Calculated properties

| Compound | Case | Method | Work function [eV] |
|---|---|---|---|
| Ag₂Au₃ | slab cut parallel to the (001) plane, approximately 7 Å thick, {110} in cubic notation, with zinc replacing the outermost silver | DFT-PBE | 3.56 |